Simulation summary

With HSE06-D3(BJ)//r2SCAN+rVV10, we obtain for the vacancy left by removing a top Co atom (originally bonded to 5 F) and 2 F on CoF₂(110) (periodic surface cell, 1.25 nm² in area) (remark: not checked against measurements) a change in energy once the other metal atoms can change sites of -0.55 eV.